DFT results

Crystal & Symmetry & Functional & Result \\
\hline
aluminum uranium oxide Al$_2$UO$_6$ & #12 & r2SCAN + spin-orbit coupling & VB spin splitting 0.00 meV; valence-band spin-splitting constant 0.00 eV Å; spin-splitting energy ΔE (CB) 0.00 meV; conduction band spin splitting parameter α$_c$ 0.00 eV Å \\
PbCeF6 & P2/c & r2SCAN + spin-orbit coupling & VB spin splitting 0.00 meV; valence-band spin-splitting constant 0.00 eV Å; spin-splitting energy ΔE (CB) 0.00 meV; conduction band spin splitting parameter α$_c$ 0.00 eV Å \\
AcAsO$_3$ & #11 & r2SCAN + spin-orbit coupling & VB spin splitting 0.00 meV; valence-band spin-splitting constant 0.00 eV Å; spin-splitting energy ΔE (CB) 0.00 meV; conduction band spin splitting parameter α$_c$ 0.00 eV Å \\
CaBi2PdO6 & R3 & r2SCAN + spin-orbit coupling & VB spin splitting 0.00 meV; spin-splitting energy ΔE (CB) 38 meV; conduction band spin splitting parameter α$_c$ 0.33 eV Å \\
triclinic C11H11CaNO7 & P-1 & r2SCAN + spin-orbit coupling & VB spin splitting 0.00 meV; valence-band spin-splitting constant 0.00 eV Å; spin-splitting energy ΔE (CB) 0.00 meV; conduction band spin splitting parameter α$_c$ 0.00 eV Å \\
BiLi$_2$SbTe$_4$ & #10 & r2SCAN + spin-orbit coupling & VB spin splitting 0.00 meV; valence-band spin-splitting constant 0.00 eV Å; spin-splitting energy ΔE (CB) 0.00 meV; conduction band spin splitting parameter α$_c$ 0.00 eV Å \\
C$_{14}$H$_{10}$Br$_2$Cu$_2$N$_4$ & #15 & r2SCAN + spin-orbit coupling & VB spin splitting 0.00 meV; valence-band spin-splitting constant 0.00 eV Å; spin-splitting energy ΔE (CB) 0.00 meV; conduction band spin splitting parameter α$_c$ 0.00 eV Å \\
tricalcium diarsenide & #167 & r2SCAN + spin-orbit coupling & VB spin splitting 0.00 meV; valence-band spin-splitting constant 0.00 eV Å; spin-splitting energy ΔE (CB) 0.00 meV; conduction band spin splitting parameter α$_c$ 0.00 eV Å \\
cesium zinc orthophosphate & #62 & r2SCAN + spin-orbit coupling & VB spin splitting 0.00 meV; valence-band spin-splitting constant 0.00 eV Å; spin-splitting energy ΔE (CB) 0.00 meV; conduction band spin splitting parameter α$_c$ 0.00 eV Å \\
BaGaHSi & #156 & r2SCAN + spin-orbit coupling & VB spin splitting 9 meV; spin-splitting energy ΔE (CB) 5 meV; conduction band spin splitting parameter α$_c$ 0.31 eV Å \\
lithium mercury gallium fluoride LiHgGaF$_6$ & #163 & r2SCAN + spin-orbit coupling & VB spin splitting 0.00 meV; valence-band spin-splitting constant 0.00 eV Å; spin-splitting energy ΔE (CB) 0.00 meV; conduction band spin splitting parameter α$_c$ 0.00 eV Å \\
Rb3Tl3GeO8 & R-3m & r2SCAN + spin-orbit coupling & VB spin splitting 0.00 meV; valence-band spin-splitting constant 0.00 eV Å; spin-splitting energy ΔE (CB) 0.00 meV; conduction band spin splitting parameter α$_c$ 0.00 eV Å \\